* clean (10-10) surface of wurtzite ZnO, surface Zn atom (bonded to 3 O, and to Cl of the adsorbate; level with the adsorbate-free surface's top heavy atom) beside intact adsorbed MoO2Cl2, coverage 0.75 × 10¹⁴ cm⁻²: HSE06 ΔSCF on r2SCAN+rVV10 geometries (remark: its lab check passed, but had no case like this; partly dissociated, with a bond stretched by over 18%; its calibration, in a metal, may not carry over; at best metastable, as a reacted form is lower) Zn 2p3/2 core-level binding energy (CLBE, from the surface's pre-adsorption vacuum level, aligned to one measured peak) 1027.14 eV